Computed values

| Crystal | Symmetry | Case | Method | Remark | Result |
|---|---|---|---|---|---|
| gaseous RuF | - | - | r2SCAN-D4//PBE0-D3(BJ) | spin-orbit coupling is treated only roughly | energy of the sextet relative to the quartet 16.1 kJ/mol; EBS(MS = 1/2) − E(S = 3/2) 55.8 kJ/mol |
| gas-phase proton-transfer reaction MoO2Cl2 + H2O2 → MoO2(OOH)Cl + HCl | - | - | transition-state theory with Eckart tunneling on CCSD(T)//ωB97X-D3(BJ) | the same calculation in ωB97M-V missed its lab check on rates; its basis overbinds saddles with such heavy atoms, so the barrier is probably too low | common logarithm of the high-pressure limiting rate coefficient in cm³ molecule⁻¹ s⁻¹ at 100 °C -20.5; common logarithm of the high-pressure limiting rate coefficient in cm³ molecule⁻¹ s⁻¹ at 200 °C -19.2; common logarithm of the high-pressure limiting rate coefficient in cm³ molecule⁻¹ s⁻¹ at 300 °C -18.4; common logarithm of the high-pressure limiting rate coefficient in cm³ molecule⁻¹ s⁻¹ at 400 °C -17.8 |
| β-Si3N4 | P63/m | interstitial Fe, charge +2, spin 2, about Ci symmetry, nucleus: Si with 4 N at 1.72 to 1.78 Å, 3.47 Å from the atom with the most spin, mean of 2 alike, the 2nd highest in isotropic coupling's size of 3 such | DFT-HSE06 | - | ∫(ρ↑ − ρ↓) dV over the atom's Voronoi cell 0.002 electrons; atomic d spin population ρd (PAW sphere) 0.001 electrons |
| RuO4 adsorbed on TiN(111), with a full layer of O in the places of the next N, and H on one O in three | - | coverage 1.08 per nm², intact | r2SCAN+rVV10 | partly dissociated, with a bond stretched by over 18%; an idealized termination; a bond of the surface opens | energy cost of deforming the surface to its adsorbed geometry 7.31 eV; molecular deformation energy on adsorption 6.76 eV; interaction energy of the deformed adsorbate and surface -18.09 eV; non-local van der Waals contribution to the adsorption energy -0.08 eV; adsorption-induced change in zero-point energy 0.02 eV; largest harmonic wavenumber of the adsorbed species 1011 1/cm |
| reduced-density amorphous InGaZnO4 (ρ = 5.53 g cm⁻³) | - | Ga atom (bonded to 4 O; 3.52 Å from the defect) at an O vacancy holding two H (charge +2; as one H on metal and a hydroxyl; the missing O was bonded to 1 In and 2 Ga; nearest metals Ga at 1.7 Å, In at 2.2 Å, Ga at 2.5 Å, Zn at 3.0 Å and Ga at 3.5 Å) | HSE06 on r2SCAN geometries | such values missed their lab check; a learned potential made the glass | gallium-71 quadrupolar coupling C_Q 13.3 MHz |
| the aqueous equilibrium [MoO2(OH)2(H2O)] + H3PO4 ⇌ [MoO2(H2PO4)(OH)(H2O)2] | - | ligand, in any protonation state: phosphate | ωB97M-V/SMD//B3LYP-D4 with 12 explicit outer waters | not checked against measurements, and ωB97M-V/SMD's mean absolute error on binding constants is 1.8 log units | log K at 25 °C 2.9; standard Gibbs free energy change for the reaction at 25 °C -16.4 kJ/mol |
| bare molybdenum (110) substrate | - | band of the symmetric N-H stretch of NH2 bonded to two Mo (one mode per cell) at the reacting site after the step NH3 → NH2* + H* (NH3 dissociates at a bond to H), 1.1 nm² cell | DFT-PBEsol | the product may have lower forms | mean internuclear distance r of the bonds taking part in the stretch 1.027 angstrom |
| Si–Si hydrolysis of Si(SiH3)(OH)2-SiH3 (silicon cluster model, aqueous, H3PO4-assisted) | - | 3 further explicit waters, etchant at 1 mol/L, direct path with no adduct | ωB97M-V/C-PCM//B3LYP-D4 | this method missed its lab check; the change with temperature is unreliable | log10 of the pseudo-first-order Eyring rate constant per bond in s⁻¹ at 80 °C and 1 mol/L etchant -3.7; log10 of the pseudo-first-order Eyring rate constant per bond in s⁻¹ at 160 °C and 1 mol/L etchant -2.6 |
| rocksalt (RS) Al0.75Sc0.25N supercell with 18.8 substitutional Mg atoms per 100 cation sites and 6.25 compensating vacancies per 100 N sites | - | stress-free, one quasi-random Al27Sc12Mg9N45 cell | r2SCAN+rVV10 | - | effective coordination number (ECN) of N 5.5; mean bond length around N 2.081 angstrom |
| the reaction NH3* → NH2* + H* on Ru(10-15) | - | - | harmonic transition-state theory on rev-vdW-DF2 | this method missed its lab check on barriers | log10 of the forward rate constant in s⁻¹ at 200 °C 4.9; log10 of the forward rate constant in s⁻¹ at 300 °C 6.2; log10 of the forward rate constant in s⁻¹ at 400 °C 7.1; log10 of the reverse rate constant in s⁻¹ at 300 °C, per site at unit coverages 0.7; log10 of the reactive sticking coefficient at 300 °C 0.0 |
| AlN | - | vacant Al site neighboring a substitutional O impurity at the N site (Va_Al–O_N), charge -1, spin 1/2, about C1 symmetry, nucleus: N with 3 Al at 1.86 to 1.88 Å, with the most spin | DFT-HSE06 | - | ¹⁴N Fermi contact hyperfine constant 29.4 MHz; ¹⁴N anisotropic hyperfine constant b (A∥ = a + 2b) 36.7 MHz; quadrupolar coupling constant CQ for nitrogen-14 5.37 MHz; ηQ 0.03; ∫(ρ↑ − ρ↓) dV over the atom's Voronoi cell 0.809 electrons; Ns↑ − Ns↓ in the atom's PAW sphere 0.020 electrons |
| isolated S⁰–As⁰ atom pair | - | lowest electronic state found, classical scattering by the repulsive part of the potential, S striking As at rest, by laboratory energy | scalar-relativistic r2SCAN | not checked against measurements | nuclear stopping cross-section Sn(E) at E = 143 eV 212 eV Å²; nuclear stopping cross-section Sn(E) at E = 428 eV 367 eV Å²; nuclear stopping cross-section Sn(E) at E = 1428 eV 617 eV Å²; nuclear stopping cross-section Sn(E) at E = 4284 eV 876 eV Å² |